{"formula": "formation of [La(NH₂OH)(H₂O)₇]³⁺ from [La(H₂O)₉]³⁺ and NH₂OH in aqueous solution with release of 2 H₂O", "case": "ligand, in any protonation state: hydroxylamine", "xc": "PBE0-D3(BJ)/SMD//B3LYP-D4 with no outer waters", "remark": "the same calculation in ωB97M-V/SMD missed its lab check; the method's mean absolute error on like measurements is 8.8 log units", "log K for binding at 25 °C": -0.1}
{"formula": "formation of [ZrCl₃(H₂O)₄]⁺ from [ZrCl₂(H₂O)₆]²⁺ and Cl⁻ in aqueous solution with release of 2 H₂O", "xc": "r2SCAN-D4/SMD//B3LYP-D4 with 12 explicit outer waters", "remark": "the same calculation in ωB97M-V/SMD missed its lab check; the method's mean absolute error on like measurements is 1.9 log units", "log K for binding at 25 °C": -1.2}
{"formula": "[Al(H₂O)₆]^3+ + NO₂^- <=> [Al(NO₂)(H₂O)₅]^2+ + H₂O (aqueous)", "case": "ligand, in any protonation state: nitrite", "xc": "r2SCAN-D4/SMD//B3LYP-D4 with 12 explicit outer waters", "remark": "the same calculation in ωB97M-V/SMD missed its lab check; the method's mean absolute error on like measurements is 1.9 log units", "log K for binding at 25 °C": 1.9}
{"formula": "the aqueous equilibrium [RuF4(H2O)2] + F⁻ ⇌ [RuF5(H2O)]⁻ + H2O", "xc": "PBE0-D3(BJ)/SMD//B3LYP-D4 with 12 explicit outer waters", "remark": "the same calculation in ωB97M-V/SMD missed its lab check; the method's mean absolute error on like measurements is 2.2 log units", "log K for binding at 25 °C": 0.1}